{"formula": "AlMe3 adsorbed on hydroxylated monoclinic HfO2(-111), with 2.3 terminal OH and 2.3 bridging OH per nm²", "case": "intact molecule, surface coverage 0.76 nm^-2", "xc": "r²SCAN+rVV10", "remark": "not checked against measurements; counts from the monomer, though the vapour can be largely dimers", "adsorption energy (negative if bound) [eV]": -2.17}
{"formula": "CO adsorbed on Cl-terminated Si(111), with one Cl on each top Si atom", "case": "intact molecule, surface coverage 0.87 nm^-2", "xc": "rev-vdW-DF2//r²SCAN+rVV10", "remark": "not checked against measurements", "adsorption energy (negative if bound) [eV]": -0.08}
{"formula": "1,2,4-triazole adsorbed on Ru(0001), with a quarter layer of O in hcp hollows (2×2)", "case": "coverage 0.99 per nm², intact", "xc": "vdW-DF2", "remark": "not checked against measurements", "adsorption energy (negative if bound) [eV]": -1.29}
{"formula": "SiMe3(NMe2) adsorbed on bare α-Al2O3(0001)", "case": "intact molecule, surface coverage 0.73 nm^-2", "xc": "RPA@PBEsol//r²SCAN+rVV10", "remark": "not checked against measurements", "adsorption energy (negative if bound) [eV]": -2.08}